Calculations on an N atom (bonded to 2 C and Hf) of adsorbed HfCp(NMe2)3 (with a ligand detached from its metal) on clean (10-10)-oriented AlN surface (at a coverage of 0.59/nm²) with PBEsol ΔSCF on r²SCAN+rVV10 geometries (remark: not checked against measurements; partly dissociated, with a bond stretched by over 18%; at best metastable, as a reacted form is lower) yield a N 1s CLS referenced to N bonded to 2 C and Hf in free CpHf(NMe2)3, average of 3 like atoms of 0.18 eV.
Calculations on an N atom (in C8H20HfN2; bonded to 2 C and Hf; one of 2 alike) of the adsorbed product of the step O-H* + O-Hf(NEt2)3* → (O)2Hf(NEt2)2* + HNEt2 (earlier: Hf(NEt2)4 binds at O-H and loses NEt2 as HNEt2) on amorphous SiO2 bearing 4.1 OH groups per square nanometer (at a coverage of 0.69/nm²) with r²SCAN ΔSCF on r²SCAN+rVV10 geometries (remark: not checked against measurements; one small patch, and a learned potential made the glass; the surface is metastable, as it has a lower form; the product may have lower forms) yield a N 1s BE shift from N bonded to 2 C and Hf in gas-phase TDEAH precursor of 0.16 eV and an initial-state part of the N 1s shift (relative to N bonded to 2 C and Hf in gaseous Hf(NEt2)4) of 0.58 eV.
Calculations on an N atom (bonded to 2 C and Hf) of intact adsorbed HfCp(NMe2)3 on fluorinated monoclinic HfO2(001), with 7.6 bridging F per nm² (coverage 0.95 per nm²) with r²SCAN ΔSCF on r²SCAN+rVV10 geometries (remark: not checked against measurements; one of several forms of this termination; the surface is metastable, as it has a lower form) yield a N 1s CLS referenced to N bonded to 2 C and Hf in free CpHf(NMe2)3, average of 3 like atoms of 0.50 eV, a N 1s ΔEi, initial-state part, relative to N bonded to 2 C and Hf in gaseous HfCp(NMe2)3, averaged over 3 such atoms of 1.55 eV and a ΔEFS, final-state part of the N 1s CLS referenced to N bound to 2 C and Hf in gaseous CpHf(NMe2)3, mean of 3 such atoms of -1.05 eV.